Simulation summary

Q: What does GGA-PBEsol give for ordered K$_{1.5}$Na$_{0.5}$Te [P-4m2] (remark: doubtful: two programs disagree under PBEsol)?
A: The orientationally averaged effective hole mass (harmonic average) is 7.914 mₑ.

Q: What does r²SCAN give for Ba$_2$SrZr$_3$O$_9$ [P3m1]?
A: The orientationally averaged effective hole mass (harmonic average) is 1.242 mₑ.

Task: estimate the GGA-PBEsol result for Ba$_2$GeO$_4$ [Ama2] (remark: doubtful).
Answer: orientationally averaged effective hole mass (harmonic average) 1.628 mₑ

Q: What does r2SCAN+D3(BJ)-ATM give for Ga$_5$BP$_6$ [Pmm2]?
A: The orientationally averaged effective hole mass (harmonic average) is 0.240 mₑ.